Calculated properties

1. AgPSe4 (C2/c): r²SCAN+rVV10 electric field gradient Vzz at Ag 8.72 ×10²¹ V/m², quadrupole asymmetry parameter for silver 0.40, electric field gradient Vzz at P -4.62 ×10²¹ V/m², quadrupole asymmetry parameter for phosphorus 0.58
2. Ni14ZnAl (Amm2): r2SCAN meta-GGA electric field gradient Vzz at Zn 2.19 ×10²¹ V/m², quadrupole asymmetry parameter for zinc 0.41, unsigned quadrupole coupling constant (QCC) of Zn 6.47 MHz, frequency of the uppermost Zn NQR line 1.88 MHz, electric field gradient Vzz at Al 0.97 ×10²¹ V/m², quadrupole asymmetry parameter for aluminum 0.18
3. Y5MgIn3 (P63/mcm): r2SCAN meta-GGA electric field gradient Vzz at Mg -0.65 ×10²¹ V/m², quadrupole asymmetry parameter for magnesium 0.00, unsigned quadrupole coupling constant (QCC) of Mg 3.14 MHz, frequency of the uppermost Mg NQR line 0.941 MHz, electric field gradient Vzz at In -7.15 ×10²¹ V/m², quadrupole asymmetry parameter for indium 0.41
4. YPt2Zn9 (I41/amd): r2SCAN meta-GGA electric field gradient Vzz at Y -0.46 ×10²¹ V/m², quadrupole asymmetry parameter for yttrium 0.00
5. Y6Pd2O (P21/c): r2SCAN meta-GGA electric field gradient Vzz at O -0.74 ×10²¹ V/m², quadrupole asymmetry parameter for oxygen 0.89, unsigned quadrupole coupling constant (QCC) of O 0.460 MHz, frequency of the uppermost O NQR line 0.124 MHz
6. La2CoAgIn (P4/mmm): r2SCAN meta-GGA electric field gradient Vzz at La 8.62 ×10²¹ V/m², quadrupole asymmetry parameter for lanthanum 0.98, unsigned quadrupole coupling constant (QCC) of La 42.9 MHz, frequency of the uppermost La NQR line 8.24 MHz, electric field gradient Vzz at Co -12.8 ×10²¹ V/m², quadrupole asymmetry parameter for cobalt 0.00
7. La2NiRh4P3 (P-4m2): r2SCAN meta-GGA electric field gradient Vzz at La -0.51 ×10²¹ V/m², quadrupole asymmetry parameter for lanthanum 0.66, unsigned quadrupole coupling constant (QCC) of La 2.52 MHz, frequency of the uppermost La NQR line 0.516 MHz, electric field gradient Vzz at Ni 1.79 ×10²¹ V/m², quadrupole asymmetry parameter for nickel 0.00
8. Sr2Cu3ZnSn4 (P-4m2): r2SCAN meta-GGA electric field gradient Vzz at Sr 2.54 ×10²¹ V/m², quadrupole asymmetry parameter for strontium 0.38, unsigned quadrupole coupling constant (QCC) of Sr 18.7 MHz, frequency of the uppermost Sr NQR line 3.08 MHz, electric field gradient Vzz at Zn -1.88 ×10²¹ V/m², quadrupole asymmetry parameter for zinc 0.00